{"compound": "free-standing fluorite (Fm-3m) CeO2(111) slab with 6 cation layers", "system": "1×2 cell, bare, doped with 2 Gd for Ce and 1 O vacancy per 102 Å² cell, dopants in the outermost cation layer", "method": "PBEsol on r2SCAN+rVV10 geometries", "remark": "not checked against measurements", "solution energy (taking up bixbyite Gd2O3 and giving off fluorite CeO2) [eV per Gd]": 0.187, "change in E_vac(dopant side) − E_vac(far side) due to doping [eV]": -0.30}